Calculated properties

Compound, System, Theory, Remark, Result
O vacancy binding two H atoms in amorphous In-Ga-Zn-O (In:Ga:Zn = 1:3:6), mean over sites, DD-PBE0, a learned potential made the glass; not checked against measurements, "lowest single-hop barrier (charge 0, from two H on metals to one H on metal and a hydroxyl) 1.26 eV; lowest single-hop barrier (charge 0, H moves among the metals) 0.82 eV"
interstitial H2 molecule in 2:1:2 amorphous In-Ga-Zn oxide (ratio In:Ga:Zn), mean over sites beside voids, HSE06 (relaxed in HSE06), a learned potential made the glass; not checked against measurements, "lowest single-hop barrier (charge 0, from H2 to one H on metal and a hydroxyl) 0.40 eV; lowest single-hop barrier (charge 0, H2 moves to another place) 0.73 eV"
hydrogen interstitial in melt-quenched amorphous InGaZnO4 (270 K/ps), mean over sites, HISS, a learned potential made the glass; not checked against measurements; in r2SCAN it would probably ionise first at some sites, "lowest single-hop barrier (charge -1, H moves among the metals) 0.89 eV"
amorphous indium gallium zinc oxide (In:Ga:Zn = 1:2:1 in atomic ratio) with interstitial hydrogen, mean over sites, r²SCAN, a learned potential made the glass; not checked against measurements; in r2SCAN it would probably ionise first at some sites, "lowest single-hop barrier (charge -1, H moves among the metals) 0.85 eV"
an interstitial H2 molecule in amorphous In-Zn oxide (In:Zn = 5:1), mean over sites beside voids, r²SCAN, a learned potential made the glass; not checked against measurements, "lowest single-hop barrier (charge 0, from H2 to one H on metal and a hydroxyl) 0.70 eV; lowest single-hop barrier (charge 0, H2 moves to another place) 0.88 eV"
H at an interstitial site in amorphous Ga-Zn oxide (Ga:Zn = 1:1 at. ratio), mean over sites, HISS, a learned potential made the glass; not checked against measurements; in r2SCAN it would probably ionise first at some sites; a larger cell would probably lower r2SCAN's barrier at some sites, "lowest single-hop barrier (charge -1, from H on metal to a hydroxyl) 1.66 eV"
H at an interstitial site in amorphous In-Ga oxide (In:Ga = 3:1 at. ratio), mean over sites, HISS, a learned potential made the glass; not checked against measurements; in r2SCAN it would probably ionise first at some sites, "lowest single-hop barrier (charge -1, H moves among the metals) 0.82 eV"
amorphous indium gallium zinc oxide (In:Ga:Zn = 1:1:4 in atomic ratio) with interstitial hydrogen, mean over sites, HSE06, a learned potential made the glass; not checked against measurements, "lowest single-hop barrier (charge +1, the proton moves to another O) 0.63 eV"
amorphous indium gallium zinc oxide (In:Ga:Zn = 2:1:1 in atomic ratio) with interstitial hydrogen, mean over sites, r²SCAN, a learned potential made the glass; not checked against measurements, "lowest single-hop barrier (charge +1, the proton moves to another O) 0.71 eV"
H at an interstitial site in amorphous In-Ga oxide (In:Ga = 1:5 at. ratio), mean over sites, HSE06, a learned potential made the glass; not checked against measurements; in r2SCAN it would probably ionise first at some sites, "lowest single-hop barrier (charge -1, H moves among the metals) 0.81 eV"
"V_O filled by two H in amorphous Ga-Zn-O, Ga:Zn = 1:2", mean over sites, HISS, a learned potential made the glass; not checked against measurements, "lowest single-hop barrier (charge 0, H moves among the metals) 0.71 eV; lowest single-hop barrier (charge 0, from two H on metals to one H on metal and a hydroxyl) 1.75 eV; lowest single-hop barrier (charge 0, from two H on metals to H2) 1.76 eV"
an O vacancy holding one H in amorphous In-Zn oxide (In:Zn = 1:3), mean over sites, HSE06, a learned potential made the glass; not checked against measurements; only 10 of 21 sites gave a value; in r2SCAN it would probably ionise first at some sites, "lowest single-hop barrier (charge +1, H moves among the metals) 1.40 eV"
an O vacancy holding one H in amorphous In-Ga-Zn oxide (In:Ga:Zn = 1:3:2), mean over 3 sites with 3 Ga around the site, HSE06, a learned potential made the glass; not checked against measurements, "lowest single-hop barrier (charge +1, from H on metal to a hydroxyl) 1.32 eV; lowest single-hop barrier (charge +1, H moves among the metals) 1.91 eV"
interstitially incorporated H2 molecule in amorphous gallium-zinc oxide (Ga:Zn molar ratio of 1:5), mean over sites beside voids, DD-PBE0, a learned potential made the glass; not checked against measurements, "lowest single-hop barrier (charge 0, from H2 to one H on metal and a hydroxyl) 0.55 eV; lowest single-hop barrier (charge 0, H2 moves to another place) 0.81 eV"
an O vacancy in amorphous In-Ga-Zn oxide (In:Ga:Zn = 10:1:1), mean over sites, HSE06, a learned potential made the glass; not checked against measurements, "lowest single-hop barrier (charge +2, the vacancy moves) 0.51 eV"
H_O (one H on an O site) in amorphous In2O3, mean over 4 sites with 3 In around the site, HSE06, a learned potential made the glass; not checked against measurements; in r2SCAN it would probably ionise first at most sites, "lowest single-hop barrier (charge +1, H moves among the metals) 1.40 eV"
"O vacancy filled by one H in amorphous In-Ga-Zn oxide, In:Ga:Zn atomic ratio 1:4:1", mean over sites, HSE06 (relaxed in HSE06), a learned potential made the glass; not checked against measurements, "lowest single-hop barrier (charge +1, from H on metal to a hydroxyl) 1.33 eV; lowest single-hop barrier (charge +1, H moves among the metals) 2.00 eV"
"V_O defect in amorphous In-Ga-Zn oxide, In/Ga/Zn = 3/2/1", mean over 5 sites with 1 In + 2 Ga around the O site, HSE06, a learned potential made the glass; not checked against measurements, "lowest single-hop barrier (charge +2, the vacancy moves) 0.88 eV"
an O vacancy holding one H in amorphous In-Ga-Zn oxide (In:Ga:Zn = 4:1:1), mean over sites, r²SCAN, a learned potential made the glass; not checked against measurements; in r2SCAN it would probably ionise first at some sites, "lowest single-hop barrier (charge +1, from H on metal to a hydroxyl) 1.16 eV; lowest single-hop barrier (charge +1, H moves among the metals) 1.55 eV"